| compound | space group | functional | magnetic moment [Bohr magnetons per atom] |
|---|---|---|---|
| rhombohedral Ca2Co15Ni2 | R-3m | GGA-PBE | 1.3 |
| orthorhombic K2NaAlAs2 | Ibam | r²SCAN | 0.0 |